{"formula": "C₄N₄S₄Cl₂", "sg": "Pbca", "xc": "r²SCAN+rVV10", "electron DOS effective mass [m_0]": 3.3, "CB effective density of states at 300 K [per cm³]": 1.5e+20, "E_CB2 − E_CB1 [eV]": 0.03, "hole effective mass [m_0]": 1.9, "DOS effective mass m*_DOS (holes) [m_0]": 3.3, "effective density of states at the valence band edge at 300 K [per cm³]": 1.5e+20}
{"formula": "Tl₂Hg₂PdCl₈", "sg": "C2/m", "xc": "r²SCAN+rVV10", "electron DOS effective mass [m_0]": 7.4, "CB effective density of states at 300 K [per cm³]": 5e+20, "E_CB2 − E_CB1 [eV]": 0.91, "hole effective mass [m_0]": 3.0, "DOS effective mass m*_DOS (holes) [m_0]": 4.5, "effective density of states at the valence band edge at 300 K [per cm³]": 2.4e+20}
{"formula": "Cu₂TiF₈", "sg": "C2/m", "xc": "r²SCAN", "electron DOS effective mass [m_0]": 13, "CB effective density of states at 300 K [per cm³]": 1.1e+21, "spacing of the two lowest conduction bands in the spin channel of the CBM [eV]": 0.00, "hole effective mass [m_0]": 4.2, "DOS effective mass m*_DOS (holes) [m_0]": 11, "effective density of states at the valence band edge at 300 K [per cm³]": 9.5e+20}
{"formula": "In₂SnTe₄", "sg": "I4̄", "xc": "r²SCAN+rVV10", "electron DOS effective mass [m_0]": 0.31, "CB effective density of states at 300 K [per cm³]": 4.4e+18, "E_CB2 − E_CB1 [eV]": 1.23, "hole effective mass [m_0]": 0.47, "DOS effective mass m*_DOS (holes) [m_0]": 2.2, "effective density of states at the valence band edge at 300 K [per cm³]": 8.3e+19}
{"formula": "Ba₅PuN₄F₂", "sg": "Amm2", "xc": "r²SCAN", "electron DOS effective mass [m_0]": 0.36, "CB effective density of states at 300 K [per cm³]": 5.4e+18, "spacing of the two lowest conduction bands in the spin channel of the CBM [eV]": 0.66, "separation between the spin-up and spin-down conduction band minima [eV]": 0.12, "hole effective mass [m_0]": 4.0, "DOS effective mass m*_DOS (holes) [m_0]": 4.0}
{"formula": "La₂PtO₄", "sg": "Cmce", "xc": "r²SCAN", "electron DOS effective mass [m_0]": 4.7, "CB effective density of states at 300 K [per cm³]": 2.5e+20, "E_CB2 − E_CB1 [eV]": 1.83, "hole effective mass [m_0]": 1.7, "DOS effective mass m*_DOS (holes) [m_0]": 12, "effective density of states at the valence band edge at 300 K [per cm³]": 9.9e+20}
{"formula": "C₆H₆CdN₈O₄", "sg": "C2/c", "xc": "r²SCAN+rVV10", "electron DOS effective mass [m_0]": 20, "CB effective density of states at 300 K [per cm³]": 2.2e+21, "E_CB2 − E_CB1 [eV]": 0.00, "hole effective mass [m_0]": 16, "DOS effective mass m*_DOS (holes) [m_0]": 17, "effective density of states at the valence band edge at 300 K [per cm³]": 1.7e+21}
{"formula": "Y₂Ga₃Al₃(BO₃)₈", "sg": "P1", "xc": "r²SCAN", "electron DOS effective mass [m_0]": 3.4, "CB effective density of states at 300 K [per cm³]": 1.5e+20, "E_CB2 − E_CB1 [eV]": 0.13, "hole effective mass [m_0]": 9.3, "DOS effective mass m*_DOS (holes) [m_0]": 10, "effective density of states at the valence band edge at 300 K [per cm³]": 8.2e+20}
{"formula": "brannerite-type magnesium metavanadate", "sg": "C2/m", "xc": "r²SCAN", "electron DOS effective mass [m_0]": 11, "CB effective density of states at 300 K [per cm³]": 9.4e+20, "E_CB2 − E_CB1 [eV]": 0.00, "hole effective mass [m_0]": 2.1, "DOS effective mass m*_DOS (holes) [m_0]": 6.9, "effective density of states at the valence band edge at 300 K [per cm³]": 4.5e+20}
{"formula": "Cs2PuI5Cl", "sg": "I4mm", "xc": "r²SCAN+rVV10", "electron DOS effective mass [m_0]": 6.0, "CB effective density of states at 300 K [per cm³]": 3.7e+20, "spacing of the two lowest conduction bands in the spin channel of the CBM [eV]": 0.00, "separation between the spin-up and spin-down conduction band minima [eV]": 1.64, "hole effective mass [m_0]": 1.3, "DOS effective mass m*_DOS (holes) [m_0]": 1.9}
{"formula": "Sr₂Ag₂TeSF₂", "sg": "P4mm", "xc": "r²SCAN", "electron DOS effective mass [m_0]": 0.34, "CB effective density of states at 300 K [per cm³]": 5e+18, "E_CB2 − E_CB1 [eV]": 1.91, "hole effective mass [m_0]": 0.76, "DOS effective mass m*_DOS (holes) [m_0]": 6.0, "effective density of states at the valence band edge at 300 K [per cm³]": 3.7e+20}
{"formula": "SrAt₂ (strontium astatide)", "sg": "P3̄m1", "xc": "r²SCAN+rVV10", "electron DOS effective mass [m_0]": 0.22, "CB effective density of states at 300 K [per cm³]": 2.6e+18, "E_CB2 − E_CB1 [eV]": 1.31, "hole effective mass [m_0]": 0.73, "DOS effective mass m*_DOS (holes) [m_0]": 0.83, "effective density of states at the valence band edge at 300 K [per cm³]": 1.9e+19}
{"formula": "Li₆CuCl₈", "sg": "I4/mmm", "xc": "r²SCAN", "electron DOS effective mass [m_0]": 3.6, "CB effective density of states at 300 K [per cm³]": 1.7e+20, "spacing of the two lowest conduction bands in the spin channel of the CBM [eV]": 4.52, "hole effective mass [m_0]": 2.7, "DOS effective mass m*_DOS (holes) [m_0]": 3.7, "effective density of states at the valence band edge at 300 K [per cm³]": 1.8e+20}
{"formula": "RbCeMgTe₃", "sg": "Cmcm", "xc": "r²SCAN+rVV10", "electron DOS effective mass [m_0]": 21, "CB effective density of states at 300 K [per cm³]": 2.4e+21, "spacing of the two lowest conduction bands in the spin channel of the CBM [eV]": 0.00, "DOS effective mass m*_DOS (holes) [m_0]": 28, "effective density of states at the valence band edge at 300 K [per cm³]": 3.8e+21, "energy separation to the next valence band of the same spin [eV]": 0.00}
{"formula": "RbCeMnO₄", "sg": "Imma", "xc": "r²SCAN+U", "electron DOS effective mass [m_0]": 4.3, "CB effective density of states at 300 K [per cm³]": 2.2e+20, "spacing of the two lowest conduction bands in the spin channel of the CBM [eV]": 0.06, "separation between the spin-up and spin-down conduction band minima [eV]": 0.30, "hole effective mass [m_0]": 2.1, "DOS effective mass m*_DOS (holes) [m_0]": 2.5}
{"formula": "Ac(CN₂)I", "sg": "P2₁/m", "xc": "r²SCAN", "electron DOS effective mass [m_0]": 1.8, "CB effective density of states at 300 K [per cm³]": 5.8e+19, "E_CB2 − E_CB1 [eV]": 0.50, "hole effective mass [m_0]": 0.94, "DOS effective mass m*_DOS (holes) [m_0]": 1.8, "effective density of states at the valence band edge at 300 K [per cm³]": 5.9e+19}
{"formula": "Pb2YSbO6", "sg": "C2/m", "xc": "r²SCAN", "electron DOS effective mass [m_0]": 0.41, "CB effective density of states at 300 K [per cm³]": 6.5e+18, "E_CB2 − E_CB1 [eV]": 1.24, "hole effective mass [m_0]": 1.5, "DOS effective mass m*_DOS (holes) [m_0]": 2.5, "effective density of states at the valence band edge at 300 K [per cm³]": 9.7e+19}
{"formula": "C13H17N3O", "sg": "Cc", "xc": "r²SCAN+rVV10", "electron DOS effective mass [m_0]": 3.6, "CB effective density of states at 300 K [per cm³]": 1.7e+20, "E_CB2 − E_CB1 [eV]": 0.08, "hole effective mass [m_0]": 16, "DOS effective mass m*_DOS (holes) [m_0]": 12, "effective density of states at the valence band edge at 300 K [per cm³]": 1e+21}
{"formula": "NiSiF₆·6H₂O", "sg": "R3̄", "xc": "r²SCAN+U+rVV10", "electron DOS effective mass [m_0]": 33, "CB effective density of states at 300 K [per cm³]": 4.8e+21, "spacing of the two lowest conduction bands in the spin channel of the CBM [eV]": 0.00, "separation between the spin-up and spin-down conduction band minima [eV]": 0.20, "hole effective mass [m_0]": 12, "DOS effective mass m*_DOS (holes) [m_0]": 12}
{"formula": "C₁₀H₁₁BrO₂", "sg": "P2₁", "xc": "r²SCAN+rVV10", "electron DOS effective mass [m_0]": 5.7, "CB effective density of states at 300 K [per cm³]": 3.4e+20, "E_CB2 − E_CB1 [eV]": 0.00, "hole effective mass [m_0]": 2.3, "DOS effective mass m*_DOS (holes) [m_0]": 2.7, "effective density of states at the valence band edge at 300 K [per cm³]": 1.1e+20}
{"formula": "BiSnF₅", "sg": "C2/c", "xc": "r²SCAN", "electron DOS effective mass [m_0]": 1.8, "CB effective density of states at 300 K [per cm³]": 6.1e+19, "E_CB2 − E_CB1 [eV]": 0.37, "hole effective mass [m_0]": 1.3, "DOS effective mass m*_DOS (holes) [m_0]": 4.4, "effective density of states at the valence band edge at 300 K [per cm³]": 2.3e+20}
{"formula": "Cs₂KFeF₆", "sg": "Fm3̄m", "xc": "r²SCAN+U", "electron DOS effective mass [m_0]": 25, "CB effective density of states at 300 K [per cm³]": 3.2e+21, "spacing of the two lowest conduction bands in the spin channel of the CBM [eV]": 0.00, "separation between the spin-up and spin-down conduction band minima [eV]": 2.84, "hole effective mass [m_0]": 6.0, "DOS effective mass m*_DOS (holes) [m_0]": 16}
{"formula": "EuMgRuH6", "sg": "F-43m", "xc": "r²SCAN", "electron DOS effective mass [m_0]": 0.91, "CB effective density of states at 300 K [per cm³]": 2.2e+19, "spacing of the two lowest conduction bands in the spin channel of the CBM [eV]": 1.89, "separation between the spin-up and spin-down conduction band minima [eV]": 0.09, "energy separation to the next valence band of the same spin [eV]": 0.00, "energy spacing ΔE between the α- and β-spin valence-band tops [eV]": 2.76}
{"formula": "Tl₂PbCl₂F₂", "sg": "I4/mmm", "xc": "r²SCAN+rVV10", "electron DOS effective mass [m_0]": 3.0, "CB effective density of states at 300 K [per cm³]": 1.3e+20, "E_CB2 − E_CB1 [eV]": 0.14, "hole effective mass [m_0]": 0.59, "DOS effective mass m*_DOS (holes) [m_0]": 1.5, "effective density of states at the valence band edge at 300 K [per cm³]": 4.5e+19}
{"formula": "K2TiAt6", "sg": "Fm-3m", "xc": "r²SCAN+rVV10", "electron DOS effective mass [m_0]": 6.1, "CB effective density of states at 300 K [per cm³]": 3.8e+20, "E_CB2 − E_CB1 [eV]": 0.00, "hole effective mass [m_0]": 0.83, "DOS effective mass m*_DOS (holes) [m_0]": 3.4, "effective density of states at the valence band edge at 300 K [per cm³]": 1.6e+20}
{"formula": "Na₂CaCdAs₂", "sg": "Pmc2₁", "xc": "r²SCAN", "electron DOS effective mass [m_0]": 0.10, "CB effective density of states at 300 K [per cm³]": 8.1e+17, "E_CB2 − E_CB1 [eV]": 0.80, "hole effective mass [m_0]": 0.51, "DOS effective mass m*_DOS (holes) [m_0]": 1.5, "effective density of states at the valence band edge at 300 K [per cm³]": 4.4e+19}
{"formula": "CrCmO₄Cl", "sg": "C2/m", "xc": "r²SCAN", "electron DOS effective mass [m_0]": 3.0, "CB effective density of states at 300 K [per cm³]": 1.3e+20, "spacing of the two lowest conduction bands in the spin channel of the CBM [eV]": 0.06, "hole effective mass [m_0]": 2.0, "DOS effective mass m*_DOS (holes) [m_0]": 10, "effective density of states at the valence band edge at 300 K [per cm³]": 8.1e+20}
{"formula": "C₃₂H₁₆Cl₂N₈Sn", "sg": "P1̄", "xc": "r²SCAN+rVV10", "electron DOS effective mass [m_0]": 4.3, "CB effective density of states at 300 K [per cm³]": 2.3e+20, "E_CB2 − E_CB1 [eV]": 0.06, "hole effective mass [m_0]": 2.4, "DOS effective mass m*_DOS (holes) [m_0]": 2.4, "effective density of states at the valence band edge at 300 K [per cm³]": 9.6e+19}
{"formula": "IrPS", "sg": "P2₁/c", "xc": "r²SCAN", "electron DOS effective mass [m_0]": 1.1, "CB effective density of states at 300 K [per cm³]": 3.1e+19, "E_CB2 − E_CB1 [eV]": 0.13, "hole effective mass [m_0]": 0.40, "DOS effective mass m*_DOS (holes) [m_0]": 0.73, "effective density of states at the valence band edge at 300 K [per cm³]": 1.6e+19}
{"formula": "NaLa₂USe₆", "sg": "R3", "xc": "r²SCAN+rVV10", "electron DOS effective mass [m_0]": 12, "CB effective density of states at 300 K [per cm³]": 1e+21, "spacing of the two lowest conduction bands in the spin channel of the CBM [eV]": 0.01, "DOS effective mass m*_DOS (holes) [m_0]": 24, "effective density of states at the valence band edge at 300 K [per cm³]": 3e+21, "energy separation to the next valence band of the same spin [eV]": 0.28}
{"formula": "Tl2TiCl6", "sg": "Fm-3m", "xc": "r²SCAN+rVV10", "electron DOS effective mass [m_0]": 4.8, "CB effective density of states at 300 K [per cm³]": 2.6e+20, "E_CB2 − E_CB1 [eV]": 0.00, "hole effective mass [m_0]": 0.96, "DOS effective mass m*_DOS (holes) [m_0]": 2.0, "effective density of states at the valence band edge at 300 K [per cm³]": 7e+19}
{"formula": "Ba₂MnTe₂F₂", "sg": "P4̄m2", "xc": "r²SCAN+rVV10", "electron DOS effective mass [m_0]": 1.0, "CB effective density of states at 300 K [per cm³]": 2.7e+19, "spacing of the two lowest conduction bands in the spin channel of the CBM [eV]": 0.14, "hole effective mass [m_0]": 1.7, "DOS effective mass m*_DOS (holes) [m_0]": 2.9, "effective density of states at the valence band edge at 300 K [per cm³]": 1.3e+20}